Computed values

When Va_Rb^{0} (next to 4 As, 2 Cs, 4 Cu and 5 Rb) in monoclinic ordered Cs0.5Rb1.5CuAs (space group Pm) (32-atom cell) is calculated with r2SCAN+D4, the net spin moment of the cell is 1 μB and the largest spin moment on one atom is 0.052 μB.
When Se_Br in orthorhombic PtCs2Cl2Br2 (space group Pmm2) (1 in 8) is calculated with r2SCAN+D3(BJ), the net spin moment of the cell is 1 μB and the largest spin moment on one atom is 0.378 μB.
When Ag_Hg (next to 1 Se and 3 Te) in trigonal Hg2Cd4Se3Te3 (space group P3m1) (1 in 6) is calculated with HSE06 hybrid DFT (remark: doubtful), the net spin moment of the cell is 0.000 μB and the largest spin moment on one atom is 0.000 μB.
When Pb_Al in tetragonal AlB4N5 (space group I-4) (1 in 4) is calculated with DFT (PBEsol), the net spin moment of the cell is 0.999 μB and the largest spin moment on one atom is 0.190 μB.
When a neutral Ge vacancy (site 1 of 2) in Ge3SiC4 (space group P-6m2) (32-atom cell) is calculated with rVV10 (remark: doubtful: the moment doesn't fit the electron count, so bands are partly filled on this k-mesh), the net spin moment of the cell is 1.875 μB and the largest spin moment on one atom is 0.327 μB.
We ran DFT (PBEsol) on Co substituting for Ag (next to 7 Ag and 3 Te) in RbAg3Te2 (space group P-1) (1 in 18) and found that its net spin moment of the cell is 2 μB and its largest spin moment on one atom is 1.625 μB.
We ran r2SCAN meta-GGA on Va_Ga^{0} (next to 4 As) in orthorhombic ordered GaAs0.75Sb0.25 (space group Pmm2) (32-atom cell) (remark: doubtful: the moment doesn't fit the electron count, so bands are partly filled on this k-mesh) and found that its net spin moment of the cell is 1.738 μB and its largest spin moment on one atom is 0.245 μB.
When Va_In^{0} (site 2 of 4) in triclinic ordered In0.8Al0.2P0.4As0.6 (space group P1) (30-atom cell) is calculated with DFT (PBEsol) (remark: doubtful), the net spin moment of the cell is 0.333 μB and the largest spin moment on one atom is 0.071 μB.
We ran r2SCAN meta-GGA on a neutral As vacancy (site 3 of 4) in Ga2AlPAs2 (space group P3m1) (48-atom cell) (remark: doubtful: the moment doesn't fit the electron count, so bands are partly filled on this k-mesh) and found that its net spin moment of the cell is 0.778 μB and its largest spin moment on one atom is 0.082 μB.
When Ge_Bi in monoclinic BiLuBa2O6 (space group C2/m) (1 in 4) is calculated with r2SCAN meta-GGA, the net spin moment of the cell is 1 μB and the largest spin moment on one atom is 0.193 μB.
We ran HSE12 on Mn_Al (12-fold site) in ε-Al8Fe5 (1 in 16) (remark: doubtful) and found that its net spin moment of the cell is 24.32 μB.
When Se substituting for F in K3H2F (space group Immm) (1 in 5) is calculated with PBEsol+D3(BJ), the net spin moment of the cell is 1 μB and the largest spin moment on one atom is 0.558 μB.
When a neutral Sb vacancy in Cs2AuSb (space group Cmcm) (32-atom cell) is calculated with r2SCAN meta-GGA (remark: doubtful: the moment doesn't fit the electron count, so bands are partly filled on this k-mesh), the net spin moment of the cell is 0.872 μB and the largest spin moment on one atom is 0.021 μB.
When C_N in tetragonal Zn2AcPN4 (space group I-42m) (1 in 16) is calculated with TM, the net spin moment of the cell is 1 μB and the largest spin moment on one atom is 0.309 μB.
When Ag substituting for Ca in CaLa2RuO6 (space group P21/c) (1 in 4) is calculated with PBEsol+SOC (remark: doubtful: the moment doesn't fit the electron count, so bands are partly filled on this k-mesh), the net spin moment of the cell is 8.881 μB, the largest spin moment on one atom is 1.602 μB and the largest orbital moment on one atom, in size is 0.076 μB.
We ran DFT (PBEsol) on Sn substituting for W (next to 6 Te) in W2Mo2STe7 (space group P3m1) (1 in 6) (remark: doubtful: the moment doesn't fit the electron count, so bands are partly filled on this k-mesh) and found that its net spin moment of the cell is 0.904 μB and its largest spin moment on one atom is 0.352 μB.
We ran DFT (PBEsol) on Mn_Cu in stannite SnHgCu2Se4 (1 in 8) (remark: doubtful: the moment doesn't fit the electron count, so bands are partly filled on this k-mesh) and found that its net spin moment of the cell is 4.37 μB and its largest spin moment on one atom is 4.017 μB.
We ran DFT-LDA on Pb substituting for Bi in Bi2O2S (space group C2/c) (1 in 16) (remark: doubtful: the moment doesn't fit the electron count, so bands are partly filled on this k-mesh) and found that its net spin moment of the cell is 0.541 μB and its largest spin moment on one atom is 0.084 μB.
When Na_Mg in tetragonal ordered Mg0.4Cd0.6Se0.4Te0.6 (space group I-4m2) (1 in 6) is calculated with HSE06 hybrid DFT (remark: doubtful), the net spin moment of the cell is 0.000 μB and the largest spin moment on one atom is 0.099 μB.
When Ti_Ca in monoclinic Al2CaO4 (space group P21/m) (1 in 4) is calculated with DFT (PBEsol), the net spin moment of the cell is 2 μB and the largest spin moment on one atom is 1.438 μB.
We ran HSE06 hybrid DFT on a neutral N vacancy (site 2 of 2) in In3NP2 (space group P3m1) (36-atom cell) and found that its net spin moment of the cell is 1 μB and its largest spin moment on one atom is 0.075 μB.
We ran HSE06+D3(BJ) on Al_Mo (site 2 of 2) in rhombohedral ordered W0.5Mo0.5S2 (space group R3m) (16.7% Al) (remark: doubtful) and found that its net spin moment of the cell is 0.000 μB and its largest spin moment on one atom is 0.000 μB.
When Ca_Ti^{0} in rhombohedral TiCaO3 (space group R-3) (40-atom cell) is calculated with TASK, the net spin moment of the cell is 2 μB and the largest spin moment on one atom is 0.482 μB.
When neutral antisite vanadium on the Te sublattice in orthorhombic VCu3S2Te2 (space group Cmm2) (32-atom cell) is calculated with TM, the net spin moment of the cell is 5 μB and the largest spin moment on one atom is 2.915 μB.
We ran TM on Mn_Cd in rhombohedral CdCN2 (space group R-3m) (12.5% Mn) and found that its net spin moment of the cell is 5.001 μB and its largest spin moment on one atom is 4.451 μB.
We ran r2SCAN meta-GGA on Nb substituting for Mo (site 1 of 2) in Mo2RhCo5 (space group Amm2) (1 in 8) and found that its net spin moment of the cell is 14.92 μB and its largest spin moment on one atom is 1.079 μB.
We ran DFT (PBEsol) on Rh_Si in pyrite-type SiN2 (1 in 16) and found that its net spin moment of the cell is 1 μB and its largest spin moment on one atom is 0.377 μB.
We ran HSE06 hybrid DFT on Mg_Al in orthorhombic AlAgSSe (space group I212121) (1 in 8) (remark: doubtful) and found that its net spin moment of the cell is 0.993 μB.
We ran DFT (PBEsol) on Cl_O (site 4 of 4) in tetragonal Ti2SnBaO6 (space group P4mm) (1 in 24) (remark: doubtful: the moment doesn't fit the electron count, so bands are partly filled on this k-mesh) and found that its net spin moment of the cell is 0.556 μB and its largest spin moment on one atom is 0.128 μB.
We ran r2SCAN meta-GGA on Ti substituting for In in In2GeSiO7 (space group Cm) (1 in 6) and found that its net spin moment of the cell is 0.926 μB and its largest spin moment on one atom is 0.646 μB.
We ran r2SCAN meta-GGA on a neutral Pb vacancy (site 1 of 2) in LiAlPb2O6 (space group R3) (40-atom cell) and found that its net spin moment of the cell is 4 μB and its largest spin moment on one atom is 0.639 μB.
When Va_Na^{0} (9-fold site) in rhombohedral CdNa4As2 (space group R-3m) (28-atom cell) is calculated with WC (remark: doubtful), the net spin moment of the cell is 0.256 μB and the largest spin moment on one atom is 0.058 μB.